First-principles data

We ran DFT-HSE06 on Co2NiPt3Si6 in Pm (remark: doubtful: it includes the strain energy of another functional's geometry) and found that its energy of mixing ΔE_mix (reference states: CoNi2Si3 and CoPt2Si3, both in space group P21/m) is 10.25 meV atom⁻¹.
When ordered CoGa0.8Al0.2 in P4/mmm is calculated with DFT (LDA), the N(E) within ~0.2 eV of E_F is 0.645 states/eV per atom.